r²SCAN with semicore states gives an O atom (bonded to 1 In, 1 Ga and 2 Zn at 1.87 to 2.30 Å) in underdense amorphous InGaZnO$_4$ of density 5.53 g/cm³ (undefected host, quenched structure no. 4) (remark: such values missed their lab check; a learned potential made the glass) a ¹⁷O quadrupolar coupling constant C_Q of -1.92 MHz.